Calculated properties

Ca2GaGeN (P2_1/m) was studied in r2SCAN + SOC (remark: The undoped crystal's own electrons and holes change the coefficient by 10 μV/K or more up to 10¹⁹ per cm³ at 300 K, up to 10¹⁹ at 600 K and up to 10²⁰ at 900 K, and the second set's often at heavier doping and lower temperature too. Those values hang on the gap, and on giving electrons and holes the same relaxation time. r2SCAN usually makes a gap too narrow. HSE06 gives these bands a gap of 0.42 eV), where its S_undoped(300 K) equals 116 uV/K, its S_undoped(600 K) equals 90 uV/K and its S_undoped(900 K) equals 89 uV/K.

Within r²SCAN, LiSr2Fe2N3 (C2/c) is found to have a vibrational free energy F_vib at T = 50 K of 57 meV/atom, a vibrational free energy F_vib at T = 100 K of 55 meV/atom, a vibrational free energy F_vib at T = 200 K of 44 meV/atom, a vibrational free energy F_vib at T = 298 K of 25 meV/atom, a vibrational free energy F_vib at T = 600 K of -73 meV/atom and a vibrational free energy F_vib at T = 1000 K of -258 meV/atom.